DFT results

ZnBe2Se3 (Cc); HSE06; length of lattice vector a 6.511 Å; unit-cell parameter b 11.32 Å; lattice constant c 6.496 Å; crystallographic density D_x 4.701 g/cc; average nearest-neighbor distance 2.260 Å; cell angle beta (conventional cell) 109.0 degrees